DFT results

Task: estimate the RPBE result for V_O close to the interface of SiO₂ with unstrained Si₀.₅Ge₀.₅(001) (0.1 Å into the Si0.5Ge0.5 from interface 1, total charge 0, reaction: Si-Si + H2 → Si-H + H-Si) (remark: one path at one site in one model; not checked against measurements).
Answer: energy of the transition state with respect to the neutral site plus free H₂ 2.47 eV and energy of the reaction-path end point relative to the neutral site and H₂ at infinite separation 0.85 eV

Q: What does HSE06 hybrid DFT give for a regular Si-O bond near the interface of amorphous SiO2 on β-Ga2O3(-201) (1.7 Å into the amorphous SiO2 from interface 1, total charge 0, reaction: Si-O + H2 → Si-H + H-O) (remark: one path at one site in one model; the bonds that change differ from those named; an end point may not be fully relaxed; more than one step, with one saddle converged; not checked against measurements)?
A: The energy of the transition state with respect to the neutral site plus free H₂ is 1.82 eV.

Task: estimate the r2SCAN meta-GGA result for a normal In–O bond near the Al₂O₃/In₀.₅Ga₀.₅As interface on the cation-terminated (001) face (0.5 Å into the amorphous Al2O3 from interface 1, the upper cation-terminated (001) face of In0.5Ga0.5As against Al2O3, total charge 0, reaction: among the atoms of In-O + H2, a step that breaks As-In, As-In, Ga-O, In-O and H-H and forms In-O, In-O, Ga-H and O-H) (remark: one path at one site in one model; a more direct path may be much lower; not checked against measurements).
Answer: energy of the transition state with respect to the neutral site plus free H₂ 1.06 eV

Task: estimate the RPBE result for a regular Al-O bond near the interface of Al2O3 on In-terminated InAs(001) (2.4 Å into the amorphous Al2O3 from interface 1, the upper cation-terminated (001) face of InAs against Al2O3, total charge 0, reaction: among the atoms of Al-O + H2, a step that breaks O-Al, O-Al, Al-O, Al-O, Al-O, Al-O and H-H and forms In-H, Al-O, Al-O, O-Al and O-H) (remark: one path at one site in one model; a more direct path may be much lower; HSE06 and r2SCAN have different tops; not checked against measurements).
Answer: energy of the transition state with respect to the neutral site plus free H₂ 1.80 eV